| crystal | symmetry | system | method | result |
|---|---|---|---|---|
| C4H16Cl4FeN2 | P21/c | external pressure of 1 GPa | rVV10 | max. atomic spin moment ms 3.351 Bohr magnetons |
| Sb2AlPAs2 | P3m1 | external pressure of 3 GPa | DFT-PBEsol | atomic volume 26 Å^3/atom |
| Nb5Sn | Cmmm | - | DFT-HSE06 | density of states N(E) averaged over approximately EF ± 0.2 eV 0.620 states/eV per atom; shear modulus (VRH average) 58.38 GPa; aggregate Young's modulus Y (VRH) 157.7 GPa; VRH Poisson's ratio 0.351; polycrystalline longitudinal sound velocity 5.370 km/s; speed of sound (shear waves, polycrystal) 2.574 km/s |
| Co5PdCu2 | R3m | - | DFT-r2SCAN | density 9.458 g/cc; avg. NN distance rNN 2.487 Å; lattice parameter along the a axis 2.545 Å; c-axis length 49.59 Å; ⟨dNN⟩ (Cu site, 12-fold coordination) 2.554 Å |